Calculated properties

We ran DFT-r2SCAN on Ti6CrMnIr4 (space group Amm2) and found that its formation energy per atom is -0.77 eV/atom. When Ca2Pb4Se3S3 (space group Pmmm) is calculated with LAK, the formation energy per atom is -1.25 eV/atom. When Nb5Te4 (space group I4/m) is calculated with DFT-PBEsol, the formation energy per atom is -0.42 eV/atom. We ran DFT-PBEsol on NaAlSe2 (space group I-42d) and found that its formation energy per atom is -1.00 eV/atom.